Simulation summary

Q: What does HSE06 ΔSCF on r2SCAN+rVV10 geometries give for a C atom (in a molecule with no bond to the surface; bonded to 3 H and C) of intact adsorbed BuSH on a-SiO2 with OH coverage of 4.1 nm⁻² (coverage 0.69 × 10¹⁴ cm⁻²) (remark: its lab check passed, but had no case like this; one small patch, and a learned potential made the glass; the surface is metastable, as it has a lower form)?
A: The C 1s core ionization energy (relative to the vacuum level of the surface with no adsorbate, calibrated using one experimental peak) is 289.52 eV.

Task: estimate the r2SCAN meta-GGA result for an In atom (bonded to 5 O and 1 H; to 5 O without the defect; 1.99 Å from the defect) at an O vacancy holding one H (charge +1; as H on metal; the missing O was bonded to 2 In and 1 Ga; nearest metals Ga at 1.8 Å, In at 2.0 Å, In at 2.4 Å, Zn at 3.2 Å and Zn at 3.3 Å) in amorphous InGaZnO4 (cooled at 3 K/ps) (remark: not checked against measurements; a learned potential made the glass; without the cell's charged background, about 0.2 eV higher per unit of positive charge; with the core hole its sign may differ).
Answer: ΔE_B(In 1s, initial state) with respect to the pristine-film In average 0.93 eV and ΔE_B(In 1s, initial state) with respect to the same site in the defect-free cell 0.63 eV

Task: estimate the r2SCAN ΔSCF on r2SCAN+rVV10 geometries result for a surface Hf atom (bonded to 6 O, and to F of the adsorbate; 1.5 Å below the adsorbate-free surface's top heavy atom; one of 3 alike) beside the adsorbed product of the step O-H* + MoF6 → O-MoF5* + HF on hydroxylated m-HfO2(-111) with terminal and bridging OH coverages of 2.3 and 2.3 nm⁻² (coverage 0.76 × 10¹⁴ cm⁻²) (remark: its lab check passed, but had no case like this; its calibration, in a metal, may not carry over; the product may have lower forms; less sure for a transition metal in a compound).
Answer: Hf 4f7/2 core ionization energy (relative to the vacuum level of the surface with no adsorbate, calibrated using one experimental peak) 21.67 eV